Relaxed structures from a DFT study of a free-standing (111) film of 6 cation layers cut from polar orthorhombic (Pca21) HfO2; polar axis c, with 1 × (OH⁻ added on the positive face and H⁺ added on the negative face), doped with 1 Al for Hf and 1 interstitial H per 45 Å² cell

They can include metastable forms, forms that only their symmetry keeps from distorting, and reference structures, such as a clean host or a free molecule. Many lattices were held, and may come from another functional. Learned potentials proposed many of the starting structures, and made any amorphous part.

A film (1 Al, 3 H, 23 Hf and 49 O atoms), relaxed in r2SCAN+rVV10:
76
Lattice="7.1084 0 0 3.5377 6.319 0 0 0 31.9" pbc="T T F"
H 5.611 5.355 7.001
O 5.61 4.607 7.609
O 0.699 0.399 8.076
O 8.635 5.73 8.092
O 3.591 2.597 8.263
Hf 3.547 4.918 8.744
Hf 5.181 1.337 9.011
Hf 1.784 1.78 9.019
O 6.82 2.63 9.011
Hf 7.098 4.678 9.12
O 3.296 0.37 9.64
O 9.01 3.78 9.791
O 4.983 4.702 10.099
O 6.284 0.069 10.253
O 4.578 2.097 10.924
O 1.537 1.471 11.023
O 7.167 4.67 11.303
Hf 3.418 0.517 11.777
Hf 8.736 3.411 11.95
Hf 5.288 3.747 11.891
Hf 7.089 0.284 12.074
O 3.295 4.517 12.207
O 6.879 2.346 12.571
O 5.407 5.794 12.763
O 5.088 0.242 12.878
O 2.799 2.054 13.12
O 8.097 4.097 13.892
O 5.092 3.464 13.978
O 7.165 0.355 14.3
Hf 6.946 2.514 14.698
Hf 8.842 5.743 14.815
Hf 5.163 5.393 14.906
Hf 3.518 2.303 15.004
O 3.313 0.197 15.053
O 3.303 4.345 15.525
O 5.377 1.477 15.672
O 1.531 2.227 15.799
O 6.338 4.06 16.072
O 4.547 6.089 16.848
O 8.626 5.466 16.905
O 3.592 2.354 17.242
Hf 1.723 1.442 17.747
Hf 3.376 4.516 17.656
Hf 5.171 1.069 17.818
O 6.857 2.192 17.941
Hf 7.048 4.292 17.945
O 3.292 0.03 18.447
O 8.907 3.488 18.626
O 5.075 4.215 18.746
O 9.881 6.07 18.998
O 4.639 1.728 19.769
O 1.477 1.176 19.869
O 7.09 4.316 20.211
Hf 3.389 0.191 20.537
Hf 5.235 3.439 20.711
Hf 8.699 3.073 20.822
O 3.319 4.222 20.839
Hf 7.012 0.021 20.89
O 6.743 2.076 21.5
O 5.328 5.601 21.636
O 8.555 5.993 21.636
O 2.995 1.748 21.814
O 8.674 3.527 22.819
O 5.073 3.36 22.896
O 6.984 0.205 23.114
Al 6.218 1.917 23.307
Hf 8.732 5.401 23.634
Hf 3.216 2.443 23.672
Hf 5.04 5.358 23.717
O 4.73 1.097 23.972
O 6.9 5.044 24.329
O 1.987 1.019 24.526
O 3.327 4.39 24.537
H 1.128 1.565 24.747
O 7.021 2.373 24.799
H 7.089 3.338 24.899

A film (1 Al, 3 H, 23 Hf and 49 O atoms), relaxed in r2SCAN+rVV10:
76
Lattice="7.1084 0 0 3.5377 6.319 0 0 0 31.8" pbc="T T F"
H 5.609 5.36 7.009
O 5.608 4.612 7.617
O 0.695 0.404 8.084
O 8.633 5.733 8.099
O 3.588 2.601 8.269
Hf 3.545 4.922 8.751
Hf 5.179 1.341 9.018
Hf 1.782 1.783 9.027
O 6.817 2.635 9.022
Hf 7.096 4.682 9.128
O 3.294 0.374 9.647
O 9.008 3.784 9.799
O 4.98 4.707 10.107
O 6.281 0.073 10.261
O 4.575 2.101 10.931
O 1.535 1.474 11.031
O 7.165 4.674 11.31
Hf 3.416 0.52 11.785
Hf 5.286 3.75 11.898
Hf 8.734 3.415 11.957
Hf 7.087 0.288 12.081
O 3.292 4.521 12.216
O 6.877 2.349 12.578
O 5.405 5.797 12.77
O 5.086 0.246 12.886
O 2.797 2.057 13.127
O 8.094 4.102 13.899
O 5.092 3.467 13.985
O 7.164 0.36 14.307
Hf 6.945 2.518 14.706
Hf 8.841 5.746 14.823
Hf 5.162 5.397 14.913
Hf 3.518 2.307 15.011
O 3.311 0.201 15.061
O 3.302 4.349 15.529
O 5.377 1.48 15.679
O 1.53 2.232 15.806
O 6.334 4.063 16.083
O 8.625 5.467 16.912
O 4.545 6.093 16.854
O 3.593 2.36 17.247
Hf 3.375 4.52 17.661
Hf 5.171 1.073 17.825
Hf 1.724 1.446 17.752
O 6.858 2.195 17.949
Hf 7.046 4.295 17.955
O 3.293 0.034 18.451
O 8.908 3.491 18.636
O 5.071 4.228 18.76
O 9.878 6.072 19.004
O 4.636 1.738 19.77
O 1.48 1.174 19.874
O 7.088 4.319 20.221
Hf 3.392 0.196 20.541
Hf 5.231 3.445 20.728
Hf 8.7 3.073 20.826
Hf 7.02 0.015 20.892
O 3.316 4.229 20.853
O 6.74 2.069 21.484
O 8.553 5.999 21.644
O 5.336 5.613 21.66
O 3.012 1.762 21.808
O 8.652 3.519 22.825
O 5.096 3.358 22.911
O 6.969 0.211 23.11
Al 6.18 1.896 23.255
Hf 8.742 5.39 23.64
Hf 3.192 2.409 23.688
Hf 5.055 5.414 23.753
O 4.741 1.086 24.001
O 6.921 4.97 24.386
O 1.982 1.023 24.462
O 3.324 4.403 24.534
H 7.918 1.897 24.791
O 7.016 2.415 24.78
H 7.104 3.421 24.767

A film (1 Al, 3 H, 23 Hf and 49 O atoms), relaxed in r2SCAN+rVV10:
76
Lattice="7.1084 0 0 3.5377 6.319 0 0 0 33" pbc="T T F"
H 5.621 5.273 7.017
O 5.621 4.525 7.624
O 0.708 0.316 8.091
O 8.647 5.645 8.106
O 3.602 2.513 8.276
Hf 3.559 4.834 8.759
Hf 5.192 1.253 9.026
Hf 1.795 1.695 9.034
O 6.829 2.547 9.031
Hf 7.109 4.594 9.136
O 3.307 0.286 9.655
O 9.021 3.696 9.806
O 4.993 4.619 10.115
O 9.831 6.303 10.269
O 4.587 2.013 10.939
O 1.548 1.386 11.038
O 7.179 4.586 11.318
Hf 3.429 0.432 11.792
Hf 5.299 3.661 11.906
Hf 8.746 3.326 11.966
Hf 7.1 0.199 12.089
O 3.305 4.432 12.225
O 6.892 2.26 12.586
O 5.418 5.708 12.778
O 5.099 0.16 12.895
O 2.807 1.967 13.136
O 8.105 4.015 13.908
O 5.104 3.375 13.992
O 7.178 0.27 14.317
Hf 6.959 2.428 14.717
Hf 8.855 5.659 14.832
Hf 5.177 5.306 14.919
Hf 3.528 2.213 15.017
O 3.325 0.111 15.067
O 3.316 4.258 15.533
O 5.39 1.392 15.696
O 1.541 2.146 15.818
O 6.344 3.97 16.091
O 8.639 5.385 16.917
O 4.57 6 16.864
O 3.603 2.263 17.254
Hf 3.397 4.422 17.654
Hf 5.171 0.988 17.845
Hf 1.741 1.351 17.774
O 6.867 2.102 17.987
Hf 7.06 4.215 17.962
O 6.857 6.258 18.482
O 8.926 3.412 18.635
O 5.078 4.121 18.77
O 9.897 5.964 18.999
O 4.609 1.659 19.81
O 1.548 1.113 19.873
O 7.129 4.252 20.205
Hf 3.393 0.106 20.6
Hf 5.292 3.342 20.741
Hf 8.71 3.013 20.814
Hf 10.55 6.232 20.861
O 3.314 4.089 20.957
O 6.844 1.922 21.419
O 5.292 5.45 21.514
O 8.594 6.045 21.692
O 2.892 1.657 21.981
O 8.177 3.617 22.753
O 5.328 3.3 22.9
O 3.59 6.318 23.135
Al 4.86 5.005 23.312
Hf 6.928 2.02 23.521
Hf 8.826 5.33 23.727
Hf 3.301 2.109 23.852
O 6.356 5.788 23.988
O 3.405 4.14 24.201
O 5.08 1.122 24.289
O 1.491 1.881 24.644
H 6.563 5.527 24.908
O 8.059 4.752 25.501
H 8.452 4.019 25.983

A film (1 Al, 3 H, 23 Hf and 49 O atoms), relaxed in r2SCAN+rVV10:
76
Lattice="7.1084 0 0 3.5377 6.319 0 0 0 33.1" pbc="T T F"
H 5.637 5.3 7.004
O 5.637 4.552 7.612
O 0.724 0.344 8.079
O 8.661 5.674 8.095
O 3.616 2.54 8.265
Hf 3.573 4.863 8.748
Hf 5.206 1.281 9.015
Hf 1.809 1.723 9.024
O 6.844 2.575 9.018
Hf 7.123 4.622 9.124
O 3.322 0.314 9.645
O 9.035 3.724 9.795
O 5.008 4.646 10.102
O 6.309 0.013 10.258
O 4.603 2.041 10.929
O 1.563 1.415 11.028
O 7.193 4.614 11.306
Hf 3.444 0.46 11.783
Hf 5.313 3.69 11.894
Hf 8.761 3.355 11.955
Hf 7.114 0.227 12.079
O 3.32 4.46 12.212
O 6.905 2.289 12.575
O 5.432 5.737 12.767
O 5.113 0.187 12.886
O 2.823 1.997 13.125
O 8.12 4.043 13.898
O 5.118 3.405 13.982
O 7.192 0.298 14.306
Hf 6.971 2.457 14.704
Hf 8.869 5.686 14.825
Hf 5.19 5.334 14.91
Hf 3.546 2.244 15.007
O 3.338 0.14 15.06
O 3.329 4.287 15.526
O 5.405 1.419 15.685
O 1.555 2.173 15.803
O 6.358 3.999 16.083
O 8.653 5.411 16.913
O 4.577 6.029 16.852
O 3.619 2.295 17.241
Hf 1.755 1.384 17.746
Hf 3.409 4.454 17.656
Hf 5.188 1.015 17.837
O 6.882 2.13 17.972
Hf 7.071 4.238 17.958
O 6.859 6.289 18.456
O 8.938 3.431 18.63
O 5.09 4.155 18.769
O 9.91 6 19.001
O 4.609 1.686 19.792
O 1.558 1.126 19.858
O 7.146 4.289 20.201
Hf 3.385 0.142 20.559
Hf 8.716 3.025 20.811
Hf 5.299 3.36 20.751
Hf 10.61 6.29 20.859
O 3.307 4.135 20.954
O 6.835 1.968 21.41
O 5.328 5.475 21.533
O 8.613 6.056 21.658
O 2.92 1.672 21.951
O 8.199 3.609 22.771
O 5.206 3.292 22.879
O 0.063 0.032 23.107
Al 4.871 5.03 23.348
Hf 8.799 5.425 23.546
Hf 6.964 2.096 23.649
Hf 3.37 2.225 23.813
O 6.503 5.453 24.081
O 5.001 1.034 24.249
O 3.314 4.253 24.255
O 1.633 1.736 24.56
H 6.55 4.741 24.792
O 6.553 3.231 25.319
H 7.066 2.996 26.096

A film (1 Al, 3 H, 23 Hf and 49 O atoms), relaxed in r2SCAN+rVV10:
76
Lattice="7.1084 0 0 3.5377 6.319 0 0 0 32.6" pbc="T T F"
H 5.617 5.302 6.995
O 5.617 4.554 7.603
O 0.705 0.346 8.069
O 8.642 5.676 8.085
O 3.597 2.544 8.255
Hf 3.554 4.865 8.737
Hf 5.187 1.284 9.004
Hf 1.791 1.726 9.012
O 6.826 2.577 9.006
Hf 7.105 4.625 9.113
O 3.303 0.317 9.633
O 9.017 3.726 9.783
O 4.989 4.649 10.092
O 6.291 0.015 10.246
O 4.584 2.044 10.917
O 1.544 1.417 11.015
O 7.175 4.617 11.295
Hf 3.425 0.463 11.77
Hf 8.744 3.357 11.941
Hf 5.295 3.692 11.883
Hf 7.097 0.23 12.065
O 3.302 4.463 12.2
O 6.886 2.292 12.561
O 5.414 5.74 12.754
O 5.096 0.189 12.87
O 2.804 1.999 13.113
O 8.105 4.044 13.881
O 5.099 3.408 13.969
O 7.172 0.301 14.291
Hf 6.954 2.459 14.687
Hf 8.85 5.688 14.805
Hf 5.171 5.339 14.898
O 3.321 0.142 15.043
Hf 3.524 2.247 14.996
O 3.312 4.29 15.516
O 5.385 1.423 15.665
O 1.537 2.178 15.79
O 6.35 4.004 16.059
O 4.562 6.034 16.834
O 8.635 5.413 16.895
O 3.598 2.294 17.236
Hf 3.384 4.457 17.645
Hf 1.726 1.39 17.743
Hf 5.18 1.01 17.807
O 6.86 2.137 17.933
Hf 7.055 4.232 17.931
O 6.842 6.286 18.443
O 8.904 3.444 18.617
O 5.085 4.167 18.731
O 9.924 6.018 18.977
O 4.64 1.679 19.752
O 1.512 1.152 19.85
O 7.093 4.243 20.218
Hf 3.344 0.137 20.515
Hf 5.236 3.346 20.688
O 3.313 4.12 20.792
Hf 8.708 3.058 20.851
Hf 10.57 6.232 20.874
O 8.592 6.102 21.522
O 6.928 1.918 21.58
O 5.319 5.497 21.559
O 2.928 1.711 21.859
O 5.057 3.219 22.773
O 8.345 3.74 22.899
Al 8.626 5.572 23.232
O 3.344 5.841 23.16
Hf 6.956 2.111 23.641
Hf 5.124 5.028 23.651
O 6.915 5.968 23.696
Hf 3.417 1.806 23.767
O 5.276 1.061 24.222
O 1.525 1.328 24.411
O 3.703 3.632 24.91
O 6.383 3.661 24.979
H 2.984 3.943 25.467
H 5.749 3.286 25.605

A film (1 Al, 3 H, 23 Hf and 49 O atoms), relaxed in r2SCAN+rVV10:
76
Lattice="7.1084 0 0 3.5377 6.319 0 0 0 32.7" pbc="T T F"
H 5.736 5.371 6.996
O 5.739 4.613 7.592
O 0.847 0.407 8.037
O 8.756 5.746 8.068
O 3.712 2.61 8.232
Hf 3.678 4.936 8.718
Hf 5.297 1.36 8.985
Hf 1.908 1.797 8.987
O 6.949 2.639 8.975
Hf 7.225 4.688 9.102
O 3.419 0.381 9.62
O 9.136 3.798 9.773
O 5.101 4.711 10.089
O 6.427 0.078 10.202
O 4.713 2.115 10.895
O 1.661 1.497 10.994
O 7.284 4.666 11.289
Hf 3.536 0.525 11.75
Hf 8.856 3.419 11.933
Hf 5.404 3.765 11.896
Hf 7.221 0.293 12.015
O 3.413 4.526 12.206
O 6.998 2.339 12.556
O 5.516 5.822 12.72
O 5.224 0.247 12.808
O 2.963 2.069 13.086
O 8.22 4.074 13.892
O 5.291 3.544 14.024
O 7.292 0.35 14.258
Hf 7.057 2.48 14.672
Hf 9.005 5.741 14.732
Hf 5.244 5.428 14.937
O 3.443 0.125 14.982
Hf 3.601 2.258 15.002
O 3.422 4.264 15.491
O 5.463 1.526 15.622
O 1.61 2.114 15.732
O 6.631 4.111 16.292
H 7.397 4.742 16.311
O 8.81 5.518 16.737
O 4.578 6.017 16.826
O 3.564 2.2 17.237
Hf 3.314 4.406 17.644
Hf 1.665 1.379 17.742
Hf 5.134 0.93 17.822
O 6.795 2.108 17.999
Al 6.83 4.008 18.257
O 6.928 5.971 18.428
O 8.78 3.442 18.52
O 5.009 4.034 18.723
O 9.904 5.944 18.974
O 1.553 1.005 19.804
O 4.491 1.539 19.757
O 7.029 4.083 20.159
Hf 6.88 6.271 20.494
Hf 5.188 3.187 20.683
Hf 8.639 2.903 20.795
Hf 3.47 6.127 20.844
O 3.23 3.994 20.868
O 6.788 1.791 21.388
O 5.294 5.29 21.512
O 8.581 5.926 21.595
O 2.782 1.541 21.928
O 8.006 3.552 22.707
O 5.03 3.002 22.756
O 3.525 6.18 23.087
Hf 8.733 5.305 23.529
Hf 6.865 1.95 23.584
Hf 5.012 4.827 23.598
Hf 3.291 1.822 23.82
O 6.726 5.882 23.891
O 5.155 0.962 24.34
O 3.151 3.97 24.296
O 1.449 1.623 24.58
O 6.114 3.486 24.938
H 6.615 3.776 25.704

A film (1 Al, 3 H, 23 Hf and 49 O atoms), relaxed in r2SCAN+rVV10:
76
Lattice="7.1084 0 0 3.5377 6.319 0 0 0 32.8" pbc="T T F"
H 5.797 5.399 7.004
O 5.793 4.656 7.619
O 0.9 0.475 8.146
O 8.788 5.843 8.138
O 3.748 2.64 8.351
Hf 3.698 5.014 8.799
Hf 5.319 1.409 9.094
Hf 1.949 1.856 9.131
O 6.96 2.686 9.122
Hf 7.248 4.741 9.139
O 3.449 0.41 9.733
O 9.138 3.874 9.804
O 5.16 4.758 10.111
O 6.491 0.126 10.301
O 4.723 2.12 11.032
O 1.773 1.605 11.169
O 7.324 4.714 11.356
Hf 3.553 0.525 11.851
Hf 5.485 3.792 11.895
Hf 8.836 3.497 12.076
Hf 7.2 0.286 12.163
O 3.456 4.483 12.208
O 7.024 2.307 12.635
O 5.51 5.897 12.8
O 5.202 0.159 12.901
O 3.117 2.148 13.446
H 3.866 2.796 13.463
O 5.301 3.563 13.902
O 8.159 4.067 13.964
O 7.164 0.25 14.396
Hf 6.911 2.453 14.79
Hf 8.814 5.724 14.903
Hf 5.165 5.299 14.995
O 3.29 0.157 15.172
Al 3.316 2.059 15.415
O 3.411 4.023 15.584
O 5.285 1.474 15.689
O 1.497 2.093 15.88
O 6.382 3.98 16.141
O 8.672 5.348 16.945
O 4.501 5.929 16.916
O 3.525 2.134 17.316
Hf 3.371 4.317 17.672
Hf 1.673 1.262 17.836
Hf 5.146 0.929 17.888
O 6.824 2.042 18.032
Hf 7.055 4.151 18.022
O 6.823 6.169 18.526
O 8.893 3.333 18.684
O 5.054 4.026 18.784
O 9.877 5.912 19.057
O 4.549 1.581 19.841
O 1.521 1.017 19.93
O 7.101 4.189 20.246
Hf 3.356 0.036 20.635
Hf 5.252 3.248 20.754
Hf 8.667 2.937 20.889
Hf 3.468 6.159 20.917
O 3.267 4.028 20.972
O 6.809 1.853 21.472
O 5.313 5.328 21.598
O 8.598 5.998 21.711
O 2.806 1.582 22.024
O 5.054 3.042 22.838
O 8.035 3.602 22.804
O 3.549 6.229 23.175
Hf 8.759 5.353 23.631
Hf 6.889 1.998 23.671
Hf 5.033 4.869 23.68
Hf 3.321 1.874 23.921
O 6.748 5.931 23.974
O 5.18 1.011 24.444
O 3.183 4.017 24.395
O 1.477 1.676 24.669
O 6.137 3.534 25.024
H 6.63 3.82 25.796

A film (1 Al, 3 H, 23 Hf and 49 O atoms), relaxed in r2SCAN+rVV10:
76
Lattice="7.1084 0 0 3.5377 6.319 0 0 0 32.8" pbc="T T F"
H 5.721 5.314 7.012
O 5.73 4.557 7.608
O 0.801 0.333 8.114
O 8.751 5.68 8.118
O 3.713 2.54 8.281
Hf 3.669 4.842 8.772
Hf 5.318 1.278 9.028
Hf 1.894 1.734 9.023
O 6.946 2.572 8.984
Hf 7.204 4.611 9.126
O 3.4 0.312 9.636
O 9.123 3.731 9.797
O 5.11 4.601 10.101
O 6.389 0.02 10.309
O 4.709 2.055 10.95
O 1.633 1.462 11.029
O 7.292 4.582 11.324
Hf 3.558 0.46 11.719
Hf 8.832 3.342 11.968
Hf 5.379 3.73 11.963
Hf 7.204 0.217 12.139
O 3.379 4.443 12.212
O 5.519 5.796 12.605
O 6.938 2.257 12.672
O 5.158 0.134 12.951
O 2.935 1.96 13.143
O 8.225 3.952 13.966
H 6.293 6.287 14.001
O 5.138 3.537 14.066
O 0.212 0.108 14.398
Hf 6.93 2.467 14.761
Hf 8.971 5.613 14.826
O 6.601 6.267 14.945
Hf 3.5 2.258 15.026
Al 5.019 5.151 15.284
O 5.296 1.32 15.623
O 3.357 4.22 15.638
O 1.518 2.157 15.873
O 6.244 3.956 16.165
O 8.595 5.353 16.913
O 4.544 5.94 16.936
O 3.579 2.192 17.286
Hf 1.7 1.303 17.789
Hf 3.351 4.371 17.75
Hf 5.133 0.928 17.867
O 6.819 2.043 17.986
Hf 7.024 4.169 17.99
O 6.821 6.201 18.511
O 8.877 3.346 18.676
O 5.04 4.071 18.817
O 9.841 5.923 19.059
O 4.55 1.6 19.83
O 1.507 1.03 19.908
O 7.094 4.206 20.234
Hf 3.349 0.056 20.617
Hf 5.247 3.262 20.757
Hf 8.655 2.951 20.875
Hf 3.469 6.18 20.921
O 3.256 4.048 20.961
O 6.805 1.871 21.471
O 5.309 5.348 21.598
O 8.591 6.019 21.703
O 2.799 1.6 22.012
O 5.045 3.062 22.838
O 8.026 3.622 22.796
O 3.542 6.248 23.165
Hf 8.75 5.371 23.621
Hf 6.884 2.019 23.669
Hf 5.028 4.89 23.678
Hf 3.316 1.892 23.91
O 6.742 5.952 23.973
O 5.174 1.031 24.438
O 3.175 4.037 24.387
O 1.472 1.693 24.661
O 6.133 3.555 25.021
H 6.631 3.845 25.788

A film (1 Al, 3 H, 23 Hf and 49 O atoms), relaxed in r2SCAN+rVV10:
76
Lattice="7.1084 0 0 3.5377 6.319 0 0 0 33.2" pbc="T T F"
H 6.813 5.225 7.013
O 6.294 4.873 7.741
H 5.041 5.78 8.105
O 3.526 2.113 8.524
O 0.829 0.026 8.597
O 8.82 5.716 8.697
O 6.914 2.491 9.323
Hf 5.121 1.339 9.472
Hf 1.836 1.651 9.465
Hf 7.211 4.586 9.519
Al 3.281 5.131 9.665
O 3.31 0.22 10.179
O 9.14 3.717 10.206
O 4.902 4.477 10.337
O 6.329 0.119 10.8
O 4.541 2.034 11.385
O 1.572 1.436 11.489
O 7.166 4.56 11.729
Hf 5.259 3.728 12.244
Hf 3.44 0.445 12.256
Hf 8.756 3.355 12.411
Hf 7.127 0.288 12.604
O 3.307 4.49 12.62
O 6.882 2.312 13.033
O 5.418 5.733 13.2
O 5.107 0.193 13.358
O 2.79 2.002 13.59
O 8.121 4.053 14.35
O 5.089 3.414 14.408
O 7.187 0.311 14.781
Hf 6.947 2.484 15.154
Hf 8.85 5.696 15.287
Hf 5.176 5.325 15.361
O 3.319 0.144 15.506
Hf 3.529 2.257 15.459
O 3.313 4.297 15.983
O 5.388 1.43 16.14
O 1.531 2.191 16.265
O 6.341 4.007 16.53
O 4.563 6.034 17.306
O 8.634 5.42 17.37
O 3.601 2.302 17.695
Hf 3.386 4.463 18.111
Hf 1.735 1.389 18.204
Hf 5.169 1.024 18.289
O 6.859 2.143 18.437
Hf 7.064 4.25 18.41
O 6.846 6.297 18.916
O 8.92 3.435 19.085
O 5.074 4.164 19.205
O 9.895 6.016 19.459
O 4.573 1.699 20.241
O 1.545 1.122 20.319
O 7.131 4.304 20.632
Hf 3.38 0.151 21.026
Hf 5.28 3.361 21.156
Hf 8.691 3.044 21.28
Hf 10.612 6.273 21.323
O 3.291 4.143 21.374
O 6.837 1.967 21.87
O 5.345 5.439 22.002
O 8.625 6.115 22.106
O 2.826 1.692 22.422
O 5.079 3.153 23.239
O 8.054 3.718 23.198
O 0.04 0.024 23.569
Hf 8.783 5.465 24.024
Hf 6.916 2.112 24.07
Hf 5.06 4.981 24.081
Hf 3.348 1.986 24.317
O 6.774 6.044 24.382
O 5.207 1.123 24.838
O 3.207 4.13 24.788
O 1.503 1.792 25.068
O 6.161 3.645 25.425
H 6.663 3.94 26.187

A film (1 Al, 3 H, 23 Hf and 49 O atoms), relaxed in r2SCAN+rVV10:
76
Lattice="7.1084 0 0 3.5377 6.319 0 0 0 32.3" pbc="T T F"
H 7.706 5.428 7.022
H 6.087 5.517 7.104
O 6.856 4.881 7.153
O 9.068 6.151 7.378
O 1.152 0.088 7.6
O 3.486 2.553 7.848
Hf 3.348 5.019 8.401
Hf 1.702 1.741 8.515
O 6.83 2.544 8.544
Hf 5.091 1.399 8.559
Al 6.935 4.453 8.999
O 3.495 0.103 9.245
O 8.817 3.897 9.256
O 5.08 4.446 9.445
O 6.398 0.089 9.778
O 1.597 1.437 10.523
O 4.537 2.014 10.537
O 7.094 4.525 10.925
Hf 3.42 0.406 11.293
Hf 5.241 3.67 11.416
Hf 8.721 3.346 11.487
O 3.287 4.456 11.63
Hf 7.092 0.25 11.65
O 6.872 2.257 12.132
O 5.361 5.739 12.285
O 5.097 0.121 12.403
O 2.77 1.994 12.672
O 8.111 4.012 13.444
O 5.075 3.401 13.514
O 7.148 0.276 13.861
Hf 6.934 2.447 14.251
Hf 8.824 5.671 14.364
Hf 3.493 2.231 14.537
Hf 5.15 5.318 14.452
O 3.301 0.119 14.579
O 3.289 4.27 15.07
O 5.359 1.407 15.219
O 1.511 2.151 15.354
O 6.328 3.987 15.615
O 4.545 6.01 16.394
O 8.613 5.399 16.454
O 3.576 2.276 16.785
Hf 3.363 4.438 17.195
Hf 1.716 1.364 17.301
Hf 5.147 1.001 17.373
O 6.837 2.118 17.519
Hf 7.041 4.227 17.494
O 6.824 6.272 18.006
O 8.897 3.412 18.17
O 5.052 4.139 18.29
O 9.876 5.993 18.545
O 4.554 1.673 19.329
O 1.524 1.1 19.41
O 7.108 4.28 19.721
Hf 3.36 0.127 20.116
Hf 5.258 3.337 20.242
Hf 8.669 3.022 20.369
Hf 10.589 6.25 20.41
O 3.269 4.119 20.459
O 6.816 1.943 20.959
O 5.322 5.416 21.089
O 8.604 6.09 21.194
O 2.807 1.67 21.509
O 5.058 3.131 22.326
O 8.035 3.694 22.287
O 0.019 0 22.658
Hf 8.763 5.442 23.113
Hf 6.895 2.089 23.158
Hf 5.04 4.958 23.168
Hf 3.327 1.962 23.405
O 6.754 6.022 23.464
O 5.187 1.1 23.928
O 3.187 4.107 23.878
O 1.483 1.767 24.154
O 6.143 3.623 24.512
H 6.642 3.915 25.278

A film (1 Al, 3 H, 23 Hf and 49 O atoms), relaxed in r2SCAN+rVV10:
76
Lattice="7.1084 0 0 3.5377 6.319 0 0 0 33.1" pbc="T T F"
H 6.032 4.128 7.005
O 6.253 4.796 7.654
H 5.032 5.751 8.019
O 3.538 2.12 8.43
O 0.832 0.012 8.508
O 8.828 5.701 8.611
O 6.914 2.475 9.197
Hf 5.122 1.32 9.375
Hf 1.84 1.643 9.361
Hf 7.217 4.576 9.407
Al 3.275 5.12 9.583
O 3.3 0.199 10.055
O 9.132 3.695 10.113
O 4.872 4.475 10.276
O 6.315 0.108 10.713
O 4.528 2.013 11.282
O 1.567 1.413 11.383
O 7.159 4.539 11.618
Hf 3.433 0.42 12.149
Hf 5.248 3.707 12.15
Hf 8.747 3.333 12.313
Hf 7.124 0.265 12.51
O 3.293 4.471 12.539
O 6.877 2.29 12.933
O 5.417 5.71 13.105
O 5.095 0.175 13.261
O 2.782 1.975 13.489
O 8.108 4.032 14.25
O 5.081 3.391 14.313
O 7.179 0.29 14.683
Hf 6.938 2.462 15.057
Hf 8.841 5.674 15.187
Hf 5.169 5.303 15.265
O 3.31 0.123 15.412
Hf 3.521 2.234 15.359
O 3.304 4.275 15.884
O 5.38 1.407 16.042
O 1.523 2.17 16.166
O 6.335 3.985 16.432
O 4.556 6.012 17.208
O 8.626 5.398 17.272
O 3.593 2.281 17.596
Hf 3.379 4.442 18.012
Hf 1.728 1.368 18.106
Hf 5.162 1.003 18.191
O 6.852 2.122 18.339
Hf 7.057 4.23 18.312
O 6.839 6.276 18.818
O 8.913 3.414 18.986
O 5.067 4.143 19.105
O 9.888 5.995 19.361
O 4.567 1.678 20.143
O 1.538 1.102 20.221
O 7.123 4.284 20.535
Hf 3.373 0.131 20.928
Hf 5.272 3.341 21.058
Hf 8.684 3.024 21.181
Hf 10.604 6.253 21.224
O 3.284 4.123 21.274
O 6.831 1.947 21.772
O 5.337 5.419 21.903
O 8.618 6.095 22.008
O 2.821 1.673 22.322
O 5.072 3.134 23.141
O 8.05 3.698 23.1
O 0.033 0.004 23.471
Hf 8.777 5.446 23.926
Hf 6.909 2.093 23.971
Hf 5.054 4.961 23.982
Hf 3.342 1.966 24.218
O 6.768 6.025 24.278
O 5.201 1.104 24.742
O 3.201 4.111 24.692
O 1.497 1.77 24.967
O 6.157 3.627 25.326
H 6.653 3.915 26.095
